First-principles data

compound; symmetry; case; theory; remark; result; measured
HfZrSi2O8; P2/m; on the lattice of HfZrTi2O8; PBE; -; CBM effective mass 0.87 m_0; -
Cr4ZnCoO8; F-43m; -; r2SCAN; -; largest local magnetic moment (spin contribution) 2.900 Bohr magnetons; -
Sn2TiSe6; R-3; -1.5% biaxial strain parallel to (0001), zero out-of-plane strain; vdW-DF2; -; "DOS within ~0.2 eV of EF 0.613 states/eV per atom; total energy per atom referenced to zero strain 3.676 meV atom⁻¹; mean in-plane stress σ∥ (positive = tensile) -1.474 GPa"; -
NbTaVC3; C2/m; C2/m-ordered, unlike-pair fraction 56%; PET-OMat-S (machine-learned potential); -; E − E(C2/m order, 67% unlike pairs) -0.884 meV atom⁻¹; -
AgRu3Nb2; R-3m; -; PBE; -; DOS within ~0.2 eV of EF 1.635 states/eV per atom; -
Mg2GeSiN4; P21; -; PBEsol; -; average distance from the Mg site to its 4 nearest neighbors 2.090 angstrom; -
SnGe2N4; P21/m; -1% (100) biaxial strain; r2SCAN; -; "total energy per atom referenced to zero strain 2.587 meV atom⁻¹; mean in-plane stress σ∥ (positive = tensile) -2.815 GPa"; -
InCu2ScO4; C2/m; -4.5% (010) biaxial strain; LDA; -; CBM effective mass 0.52 m_0; -
Cd3H4O5; P-3m1; -; LDA; -; CBM effective mass 0.25 m_0; -
ZrWO5; Pmm2; -; PBE; doubtful; harmonic mean of the directional hole effective masses 2.451 m_0; -
BeCd2Se3; P3m1; -; PBEsol; -; V/N 24.3 Å3/atom; -
B2 CuPd; -; under 12 GPa; PBEsol; -; "Fermi-surface average of vF 3.772 10⁵ m/s; ħω_p (directional average) 6.233 eV; ρ0λ averaged over transport directions 8.104 10⁻¹⁶ Ω m²"; -
Al2GaN3; P3m1; -; MS2; doubtful: it includes the strain energy of another functional's geometry; formation enthalpy -1.11 eV per atom; -
GeSb2Se2Te2; -; two-dimensional crystal, strained -0.75% along both in-plane axes; PBE; -; harmonic mean of the directional hole effective masses 0.401 m_0; -
AuIrTi6; Pm-3; +3% strain applied along the [001] axis; PBE; -; DOS within ~0.2 eV of EF 1.240 states/eV per atom; -
ordered Ta0.5Nb0.5Ru; P4/mmm; -3.6% (001) biaxial strain; AM05; without LO-TO splitting; highest optical phonon frequency at Γ 203 cm⁻¹; -
ZnFe5O8; F-43m; -1.2% strain applied along the [110] axis; PBE; -; magnetization M 1.00 μ_B/atom; unstrained Zn0.5Fe2.5O4 (alloy, spinel, Fd-3m): saturation moment per atom 0.829 μB
MnLa2O4; P42/ncm; -; PBE+U; -; "a 5.833 angstrom; c-axis lattice parameter 12.37 angstrom"; -
AgNbO3; R-3; -; PBEsol; -; formation enthalpy -1.91 eV per atom; -
manganese ditelluride (MnTe2); P63/mmc; -; revPBE; doubtful: it includes the strain energy of another functional's geometry; energy per atom referenced to the Pa-3 structure 0.09 meV atom⁻¹; -
CaCuO2; P4/mmm; -; PBEsol; -; "c13 34.44 GPa; c33 191.6 GPa; c44 39.36 GPa; isotropic Poisson ratio (VRH) 0.275; longitudinal wave velocity of the polycrystalline aggregate 6.859 km/s; transverse wave speed cT in a polycrystalline solid 3.821 km/s"; -
VHf2CN2; P3m1; -; r2SCAN+rVV10; doubtful: it includes the strain energy of another functional's geometry; formation enthalpy -1.54 eV per atom; -
AlCrSr3O6; R-3c; -; PBE+U; -; formation enthalpy -3.00 eV per atom; -
AlCuNi; P3m1; +3.6% (10-10) biaxial strain; PBEsol; -; V/N 12.5 Å3/atom; -
MgFeO3; R-3; -; HSE06; -; magnetization M 0.40 μ_B/atom; -
SnRuSr2O6; Fm-3m; -; MACE-MPA-0 (machine-learned potential); -; min. optical phonon freq. at Γ (imag. as negative) -174.3 cm⁻¹; -
ZnPTe3; R-3; -; HSE03; -; theoretical band gap Eg 1.06 eV; -
Mo3W2TaN6; P3m1; -0.75% (11-20) biaxial strain; PBEsol; -; ε⊥ (normal to the (11-20) plane) 1.092 %; -
ordered Ge0.5Si0.5O2; Cmmm; +1.5% [100] uniaxial strain, lateral dimensions fixed; GW (G₀W₀@PBE); -; theoretical smallest direct gap 4.861 eV; -
ordered W0.5Mo0.5S2; -; two-dimensional crystal, uniaxial Δa/a0 = +1%, with a the shortest lattice vector; WC; -; theoretical smallest direct gap 1.780 eV; -
W2TeO9; P4/mmm; -2% biaxial strain in the (001) plane; r2SCAN; -; "a 3.715 angstrom; c-axis lattice parameter 11.38 angstrom; density ρ 6.755 g/cm3; mean NN distance 1.866 angstrom; shortest Te nearest-neighbour distance 1.858 angstrom; distance from tellurium to the furthest atom in its first coordination sphere 1.882 angstrom"; -
NiFeMn; P3m1; -; r2SCAN; -; V/N 10.3 Å3/atom; -